- GaN(10-10) (initially clean) + 6.1 HF(ads) per nm², 0.99 nm² cell: HSE06//r2SCAN+rVV10 highest occupied level of the slab's upper half (relative to vacuum) -8.78 eV, lowest unoccupied level of the slab's upper half (relative to vacuum) -4.24 eV
- diamond (space group Fd-3m) doped with 1.56 at.% substitutional boron on carbon sites (2.8×10²¹ atoms/cm³), periodic array of neutral dopants, at the undoped r2SCAN lattice, no spin-orbit coupling: DFT (r2SCAN) (remark: not checked against measurements) number of free holes per dopant 1
- Si (elemental silicon), sodium-platinum pair (Na_i–Pt_Si), net spin 1 μB at charge 0 and 0 μB at charge -1: HISS (remark: the spin is unsure; this method missed its lab check) transition level above valence band (0/-1) 1.08 eV, transition level below conduction band (0/-1) 0.34 eV
- the gas-phase dissociative electron attachment e⁻ + i-C3F7 → C3F6⁻ + F, parent molecule: heptafluoroisopropyl radical: r2SCAN-D4//ωB97X-D3(BJ) (remark: not checked against measurements) thermochemical threshold energy at 0 K 2.62 eV
- intrinsic stacking fault (ISF) on the (111) plane of random zincblende In0.75Ga0.25P, without segregation: PBEsol on r2SCAN geometries (remark: the same calculation in r2SCAN missed its lab check) fault energy 21.1 mJ/m²
- CoSi2 [Fm-3m], randomly placed Ge atoms on Si sites, 2.9 per 100 lattice sites, or 4% of the Si sites: DFT-PBEsol typical distance from Ge to the nearest Ge 4.14 Å, typical distance from Ge to the nearest Co 2.33 Å, typical distance from Ge to the nearest Si 2.68 Å, typical distance from Co to the nearest Co 3.74 Å, typical distance from Co to the nearest Si 2.29 Å, typical distance from Si to the nearest Si 2.65 Å
- two-atom system of uncharged F and Pb in free space, lowest electronic state found, relative to the separate atoms: scalar-relativistic ωB97M-V (remark: not checked against measurements) interaction energy (0.25 Å apart) 7159.1 eV, interaction energy (0.3 Å apart) 4613.8 eV, interaction energy (0.35 Å apart) 3115.9 eV, interaction energy (0.4 Å apart) 2188.3 eV, interaction energy (0.45 Å apart) 1577.8 eV, interaction energy (0.5 Å apart) 1156.2 eV
- reaction Sc(CH3CH(CH2)CH3)Cp2* + H* → ScCp2* + CH3CH(CH3)CH3* on Al/Sc-terminated Al3Sc(111): rev-vdW-DF2 (remark: this method missed its lab check; a pose with a barely broken bond is lower) activation barrier from the separately adsorbed reactants 0.98 eV
- interstitial H in non-crystalline InGaZnO4, 168-atom sample no. 6, Fermi level at the conduction band minimum, against ½H2: HISS (remark: a learned potential made the glass; the activation energy is too high, to judge by measurements) lowest formation energy plus long-range migration barrier (charge +1) 0.68 eV
- β-Si3N4 [P63/m], vacancy of N, on the N site with 3 Si neighbours at a mean 1.73 Å, net spin 0 μB at charge +1 and 1 μB at charge 0: DD-r2SCAN (remark: such values missed their lab check) emission width at 0 K (hole capture at charge 0) 0.55 eV
- Si–Si scission by F⁻(aq) at SiH2-Si in a Si(100) cluster model (edge site, H-terminated Si10 cage), 3 further explicit waters, etchant at 1 mol/L, direct path with no adduct: ωB97M-V/SMD//B3LYP-D4 (remark: this method missed its lab check) Gibbs energy of the reactant complex relative to the separated reactants (25 °C) 32.4 kJ/mol, Gibbs energy of the first transition state relative to the separated reactants (Si-F forms and Si-Si breaks, 25 °C) 85.5 kJ/mol, Gibbs energy of the intermediate relative to the separated reactants (with the bond broken and a new group on the center, 25 °C) 69.5 kJ/mol, Gibbs energy of the second transition state relative to the separated reactants (Si-O forms and H transfer, 25 °C) 94.3 kJ/mol, Gibbs energy of the product complex relative to the separated reactants (25 °C) -18.9 kJ/mol
- gas-phase reaction Mg(NHtBu)2 → Mg(NH2)(NHtBu) + Me2C=CH2: ωB97M(2)//PBE0-D3(BJ) (remark: not checked against measurements) reaction enthalpy at 298 K 65.0 kJ/mol
- amorphous-phase Y2Si2O7, reaction Si-O + H2O → Si-OH + H-O of one molecule with one Si-O bond, at one 1.7 Å bond picked for a low product, with the attacked Si bonded to 4 O, and the leaving O to 2 Si and 1 Y at angles of 128° and 139° to the bond: rev-vdW-DF2 on r2SCAN+rVV10 geometries (remark: the same calculation in r2SCAN+rVV10 missed its lab check on reaction energies; a learned potential made the glass; other bonds change too; the search is unsure in glasses with a metal) reaction energy (from the free gas and the empty glass, negative if favourable) -0.84 eV
- gaseous CoCl: PBE0-D3(BJ) dipole moment 4.77 D, HOMO energy -6.14 eV, theoretical HOMO-LUMO gap 3.06 eV, zero-point energy 2.5 kJ/mol, standard entropy at 298 K 243 J/(mol K), harmonic wavenumber of the strongest infrared band 418 cm-1
- gaseous Y(C12H19N2)(C5H5)2 (C12H19N2 has SMILES CC(C)[N-]C(NC(C)C)=C1C=CC=C1), from the crystal with space group P21/c, 4 formula units per primitive cell: rev-vdW-DF2 dipole moment 6.10 D, mean Y-N bond length 2.514 Å, mean Y-C bond length 2.740 Å
- (Ge, Ti)-codoped t-Hf0.5Zr0.5O2 (P42/nmc) with dopants on 6.25% and 6.25% of cation sites, respectively, stress-free, one quasi-random Hf14Zr14Ge2Ti2O64 cell: r2SCAN+rVV10 density 7.905 g/cm³
- dissociative electron ionisation of an isolated SnBr3 molecule into SnBr2⁺, atomic bromine and 2 outgoing electrons: B2GP-PLYP-D3(BJ)//ωB97X-D3(BJ) (remark: not checked against measurements) thermochemical threshold energy at 0 K 10.87 eV
- α-cristobalite SiO2(101) with 4.9 single silanols per nm², reaction O-SiMe3* + AlCl3 → O-AlCl2* + SiMe3Cl (inhibitor's displacement; following O-H* + SiMe3(NMe2) → O-SiMe3* + HNMe2; the grafted Si is bonded to one O of the surface), 1.63 nm² cell: transition-state theory on HSE06-D3(BJ)//r2SCAN+rVV10 (remark: not checked against measurements; a higher saddle may lie on the way; other bonds change too) log10 of the rate constant of crossing the barrier in s⁻¹ (from the adsorbed state, 100 °C) -6.6, log10 of the rate constant of crossing the barrier in s⁻¹ (from the adsorbed state, 200 °C) -2.6, log10 of the rate constant of crossing the barrier in s⁻¹ (from the adsorbed state, 300 °C) -0.1, log10 of the rate constant of crossing the barrier in s⁻¹ (from the adsorbed state, 400 °C) 1.7
- cubic diamond (carbon), interstitial fluorine, with the pure elements as reservoirs: rev-vdW-DF2 with HSE06 band edges (remark: a lower state may be missing; not checked against measurements) formation energy with Fermi level in mid gap 10.65 eV, most stable charge with Fermi level in mid gap 1 e
- the reaction Cu(hfac)(vtms)(g) + 7/3 [AlH(CH3)2]3(g) → CuAl2(s) + Al(hfac)(CH3)2(g) + 4 Al(CH3)3(g) + vtms(g) + 7/2 H2(g), hfac: hexafluoroacetylacetonate, vtms: vinyltrimethylsilane, SiC5H12: rev-vdW-DF2 (remark: this method missed its lab check, putting depositions too far uphill) electronic reaction energy 0.46 eV, reaction free energy with each gas at 1 bar (200 °C) -4.03 eV, reaction free energy with each gas at 1 bar (300 °C) -4.88 eV, reaction free energy with each gas at 1 bar (400 °C) -5.73 eV
- first TS of Ti-O cleavage (TiO2 cluster model Ti(OH)3-OTi(OH)3, etching species Cl⁻, aqueous), 3 further explicit waters, etchant at 1 mol/L, a path on which the metal first binds the new group; at this point: Ti-Cl forms: B3LYP-D4/C-PCM Ti-O distance (bond to the leaving group) 1.927 Å, magnitude of the imaginary frequency 58 cm-1, Ti-Cl distance (forming bond) 3.166 Å, angle between the forming bond and the bond to the leaving group 83 degrees
- added Mo atom in a-Ga2O3, charge 0, mean over cells' lowest sites: HSE06 on r2SCAN geometries (remark: not checked against measurements; a learned potential made the glass; charge or spin leaves the guest in some cells; an electronic state is unsure) solution energy (against a free Mo atom) -3.66 eV
- surface reaction RuCl4(ads) + SiI3(ads) → RuCl3(ads) + SiClI3(ads) on the Ru/Si-terminated (110) surface of CsCl-type RuSi: harmonic transition-state theory on RPBE//rev-vdW-DF2 (remark: the path may rise further; only an estimate, as no saddle converged; further bonds break past the saddle) log10 of the forward rate constant in s⁻¹ (200 °C, per site at unit coverages) -1.3, log10 of the forward rate constant in s⁻¹ (300 °C, per site at unit coverages) 1.3, log10 of the forward rate constant in s⁻¹ (400 °C, per site at unit coverages) 3.1, log10 of the backward rate constant in s⁻¹ (300 °C, per site at unit coverages) 6.8
- Al2O3 [R-3c], corundum-type structure, in compression along [2-1-10], other stresses relaxed: DFT (r2SCAN) transverse strain (along [01-10], at 12% compressive strain) 6.4 %, transverse strain (along [01-10], at 13% compressive strain) 7.7 %, transverse strain (along [01-10], at 14% compressive strain) 10.8 %